Calculated properties

distorted form of the adsorbate-free c-TaN(100) surface, surface Ta atom (bonded to 5 N, and to O and C of the adsorbate; 0.6 Å below the adsorbate-free surface's top heavy atom; one of 2 alike) beside intact adsorbed Mo(CO)6, at a coverage of 0.65/nm²; r2SCAN ΔSCF on r2SCAN+rVV10 geometries (remark: its lab check passed, but had no case like this; the thin slab distorts; the surface is metastable, as it has a lower form; the slab is probably too thin, so it may be 0.4 eV off; its calibration, in a metal, may not carry over); Ta 4f7/2 binding energy (referenced to the Fermi level, calibrated to one measured line): 24.13 eV